First-principles data

We ran RPBE on intermetallic SmNi₄Sn₂ (No. 140) (remark: +1.56 eV on another face) and found that its DFT-RPBE adsorption energy E_ads of C is 2.01 eV.